We ran r²SCAN molecular dynamics on the recoil ejection of W from the surface of pristine W(110) after an uptake of 1.2 H atoms nm⁻² (0 K, 0.85 nm² cell, one trajectory: W kicked outward along the normal with 11.1 eV, 10 W-W and 1 W-H bonds to the surface, 1.10 Å below the topmost atom) and found that its maximum restoring force on the W atom is 3.88 eV/Å, its height gained by the tungsten atom at the force maximum is 1.62 Å, its exit angle relative to the surface normal as the tungsten breaks free is 12 deg, its lateral translational energy of W upon detachment from the surface is 0.03 eV, its lattice kinetic energy as the departing W atom clears the slab is 0.29 eV and its maximum atomic displacement in the slab as the W atom clears the surface is 0.37 Å.